DFT results

compound; symmetry; case; theory; remark; lattice thermal conductivity κ_L at 300 K including only the force-constant perturbation of the defect [W/(m K)]
3C-SiC; F-43m; Rh on Si's site, charge +1, no free-carrier scattering, 1e20 defects/cm³; PBEsol (partly with r2SCAN force constants) + T-matrix and Boltzmann transport; "the same calculation in r2SCAN missed its lab check on dopants that give free carriers; the defect's scattering is probably a little low; may not be converged in the phonon mesh; from a small supercell, whose images affect the defect strongly"; 331